Calculated properties

Task: estimate the DFT-HSE06 result for a substitutional chlorine impurity at the iodine site (Cl_{I}) (site 2 of 2) in orthorhombic InSnI3 (space group Cmcm) (1-in-18 replacement).
Answer: calculated largest spacing between adjacent energy levels near the Fermi level 2.289 eV and calculated ε(lowest unoccupied) − ε(highest occupied) 2.289 eV

Q: What does DFT-HSE06 give for monoclinic ZrMo2O8 (space group C2/m)?
A: The calculated largest spacing between adjacent energy levels near the Fermi level is 4.290 eV and the calculated ε(lowest unoccupied) − ε(highest occupied) is 4.290 eV.

Q: What does DFT-r2SCAN give for a substitutional ruthenium impurity at the tantalum site (Ru_{Ta}) in orthorhombic Ta2O5 (space group Cmmm) (1-in-8 replacement)?
A: The calculated largest spacing between adjacent energy levels near the Fermi level is 0.919 eV and the calculated ε(lowest unoccupied) − ε(highest occupied) is 0.919 eV.
Experiment gives undoped Ta2O5 (phase not stated) a band gap of 3.9 eV.

Q: What does DFT-HSE06 give for a substitutional beryllium impurity at the silicon site (Be_{Si}) in beta-MoSi2 (1-in-18 replacement)?
A: The calculated largest spacing between adjacent energy levels near the Fermi level is 0.384 eV and the calculated ε(lowest unoccupied) − ε(highest occupied) is 0.000 eV.

Task: estimate the r2SCAN0 result for a substitutional phosphorus impurity at the vanadium site (P_{V}) (site 1 of 3) in monoclinic Ba2V3O9 (space group P21) (1-in-6 replacement) (remark: doubtful).
Answer: calculated largest spacing between adjacent energy levels near the Fermi level 4.159 eV

Q: What does r2SCANh give for a neutral chromium-site vacancy (V_{Cr}) in monoclinic SrAgCrSe3 (space group P21/m) (periodic cell with 24 atoms) (remark: doubtful: the moment doesn't fit the electron count, so bands are partly filled on this k-mesh)?
A: The calculated largest spacing between adjacent energy levels near the Fermi level is 0.778 eV, the calculated ε(lowest unoccupied) − ε(highest occupied) is 0.000 eV, the net magnetic moment of the simulation cell (spin only) is 7.499 Bohr magnetons and the maximum spin magnetic moment on a single atom is 3.240 Bohr magnetons.

Task: estimate the DFT-HSE06 result for 2H-ZnS.
Answer: calculated largest spacing between adjacent energy levels near the Fermi level 3.455 eV and calculated ε(lowest unoccupied) − ε(highest occupied) 3.455 eV
As measured, it has a band gap of 3.91 eV (2H, 2 K, gap at Gamma).

Task: estimate the HSE03 result for trigonal BaSr2Ti3O9 (space group P-3m1).
Answer: calculated largest spacing between adjacent energy levels near the Fermi level 2.950 eV and calculated ε(lowest unoccupied) − ε(highest occupied) 2.950 eV